Within r²SCAN+rVV10//rev-vdW-DF2, the reaction MoOCl2* → MoCl2* + O* on Mo(110) (remark: this method puts whole depositions too far uphill) is found to have a reaction energy at infinite separation of the adsorbed species of -0.73 eV.